Computed values

Formula  Space group  System  Functional  Remark  Result
Sr₂ScGeSe₅(001) slab  Cmc2₁  terminated by a half-occupied layer of Sr, with Se and Ge beneath  r2SCAN+rVV10  -  work function 4.35 eV
Ca2Fe3O8  P-1  (-111) surface, ending in O over O and O  r2SCAN+U  -  tensile surface stress averaged over directions 1.2 N/m
C₄H₈K₂N₄NiO₁₀(11-1) slab  P2₁/c  terminated by K (out of KHO), with O (out of CHON), a half-occupied layer of C₂O₂, H₂O₂, ON, KHO, C, CHN (out of CHON), HO (out of KHO) and HO beneath, from the bulk band edges  HSE  -  electron affinity 1.59 eV
TmAcWO6  P312  O vacancy, in the growth that favours it most  r2SCAN with HSE06 band edges  further charges may be stable  formation energy with Fermi level at valence band top (charge +2) -4.71 eV; formation energy with Fermi level at valence band top (charge +1) -1.23 eV; formation energy with Fermi level at valence band top (charge 0) 2.55 eV
Sr₂NbN₃  C2/c  N interstitial  HSE  further charges may be stable  transition level above valence band (-1/-3) 3.25 eV; transition level below conduction band (-1/-3) 0.11 eV
Ti2Pt2GaSb  I-42d  (101) surface, ending in TiSb over Pt and TiGa, from the bulk band edges  HSE  -  ionization energy 4.71 eV
GaAlTe₃  Cc  Te antisite on the Al site, in the growth that favours it most  r2SCAN+rVV10 with HSE06 band edges  further charges may be stable  formation energy with Fermi level in mid gap 1.35 eV
Bi₂CoO₃(SO₄)  Pbcm  (121) slab, O-terminated, with Co (out of CoO), O (out of CoO) and BiO beneath  r2SCAN+U+rVV10  -  filled surface states above valence top 0.14 eV; tensile surface stress averaged over directions 0.2 N/m
SrCuInS₃  P2₁/m  vanadium-on-Cu substitution  HSE  -  transition level above valence band (-1/-2) 1.62 eV; transition level below conduction band (-1/-2) 0.05 eV
perovskite YRuO₃  -  -  r²SCAN  -  volume 11.4 Å³/atom
Mn₂Sn₃O₈(110) slab  C2/m  O-terminated, with O and Mn beneath  r2SCAN+U  -  surface energy 1.19 J/m2
Sc2CoSi2  C2/m  (010) surface, ending in Sc2CoSi2 over Sc2CoSi2  r²SCAN  -  outer atoms move out from slab middle (Sc) -0.08 Å; outer atoms move out from slab middle (Co) -0.09 Å
TeSe₂(100) slab  C2  Se-terminated, with Te beneath, from the bulk band edges  r2SCAN+rVV10  -  electron affinity 4.40 eV
K₃DyAs₂S₈(11-1) slab  C2/c  terminated by a half-occupied layer of K, with K and S beneath  r2SCAN+rVV10  -  outer atoms move out from slab middle (K) -0.21 Å
BaSr2GaO4F  I4/mcm  Si on Ga's site, in the growth that favours it most  r2SCAN with HSE06 band edges  further charges may be stable  formation energy with Fermi level in mid gap -0.32 eV
Ag₂IrCl₆  R-3  -  r2SCAN+rVV10  -  nearest neighbours (Ir–Cl) 2.33 Å; nearest neighbours (Ag–Cl) 2.68 Å